Calculated properties

Compound & Case & Theory & Result \\
\hline
first transition state for breaking the Si-N bond between Si(CH3)3 and NHSiH3 (SiCN cluster model) by OH⁻ in the presence of N(CH3)4⁺ in water & 3 further explicit waters, etchant at 1 mol/L, its parts already together, associative path; at this point: Si-O forms & B3LYP-D4/C-PCM & d(Si–N) for the bond to the leaving group 1.876 angstrom; magnitude of the unstable-mode frequency 66 cm⁻¹; incipient Si–O bond length 2.207 angstrom; angle θ between the incipient bond and the bond to the leaving group (LG) 175 degrees \\
the second intermediate in the aqueous cleavage of the Si-N bond of Si(OH)3-NHSiH3 (a cluster model of silicon nitride) by HF2⁻ & 2 further explicit waters, etchant at 1 mol/L, associative path; at this point: adduct & B3LYP-D4/C-PCM & d(Si–N) for the bond to the leaving group 1.987 angstrom; new Si–F bond length 1.710 angstrom; angle of the new bond relative to the bond to the leaving group 175 degrees \\
second transition state in the aqueous cleavage of the Si-N bond of Si(SiH3)2(NH2)-NHSiH3 (a cluster model of silicon-rich nitride) by H3PO4 & 3 further explicit waters, etchant at 1 mol/L, associative path; at this point: H transfer & B3LYP-D4/C-PCM & d(Si–N) for the bond to the leaving group 1.827 angstrom; magnitude of the unstable-mode frequency 1000 cm⁻¹ \\
transition state of the gas-phase reaction Si(CH3)3(NHSi(CH3)3) + Si(NH2)(OSiH3)3 → Si(CH3)3(NH2) + Si(CH3)3(NHSi(OSiH3)3) & singlet path; second reactant: a molecular model of an amino group on oxide; surface modeled: silicon oxynitride & ωB97X-D3(BJ) & TS Si-N distance (longer forming bond) 1.99 angstrom; B_Mayer(Si–N) for the longer forming bond 0.70 \\
fourth transition state in the aqueous cleavage of the Si-N bond of SiF3-NHSi(CH3)3 (a cluster model of SiCN) by H3PO4 & 3 further explicit waters, etchant at 1 mol/L, associative path; at this point: H transfer & B3LYP-D4/C-PCM & d(Si–N) for the bond to the leaving group 1.927 angstrom; magnitude of the unstable-mode frequency 164 cm⁻¹ \\
TS2 of Si-N scission by H3PO4(aq) (silicon nitride modeled as the cluster Si(OH)3-NHSiH3) & 6 further explicit waters, etchant at 1 mol/L, associative path; at this point: Si-N breaks & B3LYP-D4/C-PCM & d(Si–N) for the bond to the leaving group 2.552 angstrom; magnitude of the unstable-mode frequency 132 cm⁻¹ \\
the fourth transition state in the aqueous cleavage of the Si-N bond of Si(OH)2F-NHSiH3 (a cluster model of silicon nitride) by OH⁻ with N(CH3)4⁺ & 3 further explicit waters, etchant at 1 mol/L, its parts already together, associative path; at this point: Si-N breaks & B3LYP-D4/C-PCM & d(Si–N) for the bond to the leaving group 2.335 angstrom; magnitude of the unstable-mode frequency 177 cm⁻¹ \\
the first transition state in the aqueous cleavage of the Si-N bond of Si(SiH3)(NH2)2-NHSiH3 (a cluster model of silicon-rich nitride) by HF with H3O⁺ & 3 further explicit waters, etchant at 1 mol/L, its parts already together, associative path; at this point: Si-O forms & B3LYP-D4/C-PCM & d(Si–N) for the bond to the leaving group 1.697 angstrom; magnitude of the unstable-mode frequency 54 cm⁻¹; incipient Si–O bond length 2.476 angstrom; angle θ between the incipient bond and the bond to the leaving group (LG) 84 degrees \\
third transition structure in water-induced Si-N bond breaking of the SiF3-N(SiH3)2 model cluster of silicon nitride, in aqueous solution & 6 further explicit waters, in pure water, associative path; at this point: H transfer & B3LYP-D4/C-PCM & d(Si–N) for the bond to the leaving group 1.823 angstrom; magnitude of the unstable-mode frequency 931 cm⁻¹ \\
the gas-phase addition MoO2Cl2 + SiH3N(CH3)2 → MoO(N(CH3)2)(SiH3O)Cl2 & - & ωB97X-D3(BJ) & Si–N distance in the product (broken bond) 4.52 angstrom; BO_Mayer(Si–N) of the broken bond in the product 0.00; r(Mo–N) for the bond formed in the product 1.88 angstrom; Mayer bond order (MBO) of the newly formed Mo–N bond in the product 1.23; r(Si–O) for the bond formed in the product 1.65 angstrom; Mayer bond order (MBO) of the newly formed Si–O bond in the product 1.01 \\
the third transition state in the aqueous cleavage of the Si-N bond of Si(NH2)F2-NHSiH3 (a cluster model of silicon nitride) by F⁻ with NH4⁺ & 3 further explicit waters, etchant at 1 mol/L, its parts already together, associative path; at this point: Si-O forms and H transfer & B3LYP-D4/C-PCM & d(Si–N) for the bond to the leaving group 1.729 angstrom; magnitude of the unstable-mode frequency 64 cm⁻¹; incipient Si–O bond length 2.720 angstrom; angle θ between the incipient bond and the bond to the leaving group (LG) 80 degrees \\
fourth transition state in the aqueous cleavage of the Si-N bond of Si(NHSiH3)(NH2)2-NH2 (a cluster model of silicon nitride) by HF with HCl & 3 further explicit waters, etchant at 1 mol/L, its parts already together, associative path; at this point: Si-F forms & B3LYP-D4/C-PCM & d(Si–N) for the bond to the leaving group 1.892 angstrom; magnitude of the unstable-mode frequency 102 cm⁻¹; incipient Si–F bond length 2.728 angstrom; angle θ between the incipient bond and the bond to the leaving group (LG) 68 degrees \\
first transition state for breaking the Si-N bond of the cluster SiF3-NHSiF3 (modelling silicon nitride) by water in aqueous solution & 3 further explicit waters, in pure water, associative path; at this point: Si-O forms & B3LYP-D4/C-PCM & d(Si–N) for the bond to the leaving group 1.686 angstrom; magnitude of the unstable-mode frequency 31 cm⁻¹; incipient Si–O bond length 2.628 angstrom; angle θ between the incipient bond and the bond to the leaving group (LG) 77 degrees \\
fourth intermediate in the aqueous cleavage of the Si-N bond of Si(NH2)2(OH)-NH2 (a cluster model of silicon nitride) by H3PO4 with H3O⁺ & 3 further explicit waters, etchant at 1 mol/L, its parts already together, associative path; at this point: adduct & B3LYP-D4/C-PCM & d(Si–N) for the bond to the leaving group 1.952 angstrom \\
first transition structure in the reaction where the OH⁻ anion cleaves the Si–N bond of Si(OH)3–NHSiH3 (a molecular model of silicon nitride) in water & 6 further explicit waters, etchant at 1 mol/L, associative path; at this point: Si-O forms and 2 H transfers & B3LYP-D4/C-PCM & d(Si–N) for the bond to the leaving group 1.727 angstrom; magnitude of the unstable-mode frequency 299 cm⁻¹; incipient Si–O bond length 2.078 angstrom; angle θ between the incipient bond and the bond to the leaving group (LG) 83 degrees \\
initial intermediate of aqueous F⁻ cleavage of the Si-N bond in SiF3-N(SiH3)2, a cluster model for silicon nitride & 2 further explicit waters, etchant at 1 mol/L, associative path; at this point: adduct & B3LYP-D4/C-PCM & d(Si–N) for the bond to the leaving group 1.734 angstrom \\